* P at the Σ3 (111)[1-10] symmetric tilt grain boundary in fcc Ir, substituting for Ir on the boundary plane, one solute atom per 0.77 nm²: DFT-r2SCAN (remark: this method missed its lab check) segregation energy ΔE_seg from a bulk Ir substitutional site (negative if bound) -0.18 eV